1. one HF molecule on free-standing graphene with a six-atom hole (one ring) whose 6 rim atoms are replaced by N: HSE06-D3(BJ) on r²SCAN+rVV10 geometries (remark: r2SCAN+rVV10 missed its lab check on the few such cases measured; partly strain, at r2SCAN+rVV10's lattice constant) barrier to pass through the sheet from its physisorption well 0.41 eV